Computed values

At the r2SCAN+SOC level, C11H15ClN2O3S (space group P-1) shows a valence-band spin splitting of 0.00 meV, a linear spin-splitting coefficient for holes of 0.00 eV Å, a conduction band spin-splitting energy of 0.00 meV and a conduction band spin splitting parameter αc of 0.00 eV Å. According to r2SCAN+SOC, LaNb7O12 (space group P21/c) has a valence-band spin splitting of 0.00 meV, a linear spin-splitting coefficient for holes of 0.00 eV Å, a conduction band spin-splitting energy of 0.00 meV and a conduction band spin splitting parameter αc of 0.00 eV Å. At the r2SCAN+SOC level, AgCuSe (space group Cm) shows a valence-band spin splitting of 21 meV and a conduction band spin-splitting energy of 4 meV. At the r2SCAN+SOC level, ZrNa2Br6 (space group R-3) shows a valence-band spin splitting of 0.00 meV, a linear spin-splitting coefficient for holes of 0.00 eV Å, a conduction band spin-splitting energy of 0.00 meV and a conduction band spin splitting parameter αc of 0.00 eV Å. According to r2SCAN+SOC, Rb2Sr2C3O9 (space group I2_13) has a valence-band spin splitting of 0.00 meV and a conduction band spin-splitting energy of 0.00 meV. According to r2SCAN+SOC, PtGeAs (space group Pbca) has a valence-band spin splitting of 0.00 meV, a linear spin-splitting coefficient for holes of 0.00 eV Å, a conduction band spin-splitting energy of 0.00 meV and a conduction band spin splitting parameter αc of 0.00 eV Å. According to r2SCAN+SOC, CoAsS (space group P2_13) has a valence-band spin splitting of 46 meV and a conduction band spin-splitting energy of 7 meV. At the r2SCAN+SOC level, ZrGaSbO6 (space group P4_2nm) shows a valence-band spin splitting of 0.00 meV and a conduction band spin-splitting energy of 0.00 meV.